clean ruthenium (0001) surface, ordered monolayer of the phosphonic acid C2H7O3P (R-PO(OH)2 → RPO3H* + ½ H2, R = ethyl), coverage 3.97 molecules nm⁻², 1 per surface cell / rev-vdW-DF2 / average number of bonds to the surface 3 per molecule / bond length ⟨r(O_mol–Ru_surf)⟩ 2.25 Å
bare Mo(110), ordered monolayer of the thiol C12H10S (R-SH → RS* + ½ H2, R = biphenyl-4-yl), 4.09 molecules per nm², 2 per cell / rev-vdW-DF2 / average number of bonds to the surface 3.5 per molecule / bond length ⟨r(S_mol–Mo_surf)⟩ 2.54 Å
bare Cu(100), ordered monolayer of the phosphonic acid C6H7O3P (R-PO(OH)2 → RPO3* + H2, R = phenyl), 4.51 molecules per nm², 2 per cell / rev-vdW-DF2 / average number of bonds to the surface 4 per molecule / bond length ⟨r(O_mol–Cu_surf)⟩ 1.96 Å
clean Cu2O(111) surface, ordered monolayer of the phosphonic acid C6H2F5O3P (R-PO(OH)2 → RPO3H* + H*, R = pentafluorophenyl, H* on a surface anion), coverage 2.15 molecules nm⁻², 2 per surface cell / rev-vdW-DF2 (remark: a non-stoichiometric surface may be more stable; a proton has passed between the heads, so the equation gives their average form; includes a rearrangement of the surface) / average number of bonds to the surface 2 per molecule / bond length ⟨r(O_mol–Cu_surf)⟩ 1.94 Å